Computed values

| crystal | functional | nearest-neighbour C_ads–Pt_surf distance [angstrom] | longest intra-adsorbate C-C bond length [angstrom] | adsorbate C–H bond length [angstrom] |
|---|---|---|---|---|
| CH3CHC* on Pt(111) | rev-vdW-DF2 | 1.98 | 1.50 | 1.10 |